compound  system  functional  shortest bond from adsorbate C to surface In [Å]  shortest bond from adsorbate C to surface P [Å]  largest change in C-C bond length on adsorption [Å]  largest change in C-F bond length on adsorption [Å]
hexafluorobutadiene adsorbed on bare InP(110)  associative (non-dissociative) adsorption at 0.68 nm⁻²  r²SCAN+rVV10  2.26  1.87  0.175  0.097